reaction Al(CH3CH(CH2)CH3)2(N(CH3)2)* → Al(CH3CH(CH2)CH3)(N(CH3)2)* + CH3CH(CH2)CH3* on Al-terminated Al3Ta(110) by rev-vdW-DF2 (remark: this method missed its lab check; the saddle is mainly another motion than the bond's breaking) -> transition-state energy relative to the adsorbed reactant 0.09 eV, E_a,app (from the gas-phase reactant) -2.01 eV